Calculated properties

Within TASK on r2SCAN geometries, F-43m InSb containing 4.5×10²⁰ cm⁻³ of S_Sb defects (3.12% of Sb sites) (periodic doping, neutral charge state, lattice vectors held at pristine r2SCAN+rVV10 values, SOC off) (remark: the same calculation in HSE06 missed its lab check) is found to have a Burstein–Moss shift of the undoped host at the same electron concentration in the rigid-band approximation of 1.089 eV, an electron optical mass (pristine host, rigid-band model, same carrier concentration) of 0.192 m0 and an unscreened intraband plasma energy ħω_p of the dopant-free host with the Fermi level rigidly shifted to the same electron density of 1.80 eV. Within r2SCAN, GaAlAs2 (P-4m2) with Cd on 12.5% of the Al sites (1.4×10²¹ cm⁻³) (ordered alloy, periodic array of neutral dopants, at the undoped r2SCAN lattice, no spin-orbit coupling) (remark: the same calculation in HSE06 missed its lab check) is found to have an optical bandgap increase with EF lowered rigidly in the undoped host bands to give the same hole count of 0.392 eV, a hole optical mass from rigid-band filling of the pure host to the same carrier concentration of 0.510 m0 and a rigid-band unscreened plasma energy of the pristine host at equal hole density of 1.92 eV.